Within DFT (PBEsol), HfTaTiVSi8 (space group Cm) (+1% uniaxial strain along [010]) is found to have a DOS near EF (about ±0.4 eV) of 0.460 states/eV per atom, a strain energy per atom of 0.889 meV atom⁻¹ and a uniaxial stress σ (positive in tension) of 1.947 GPa.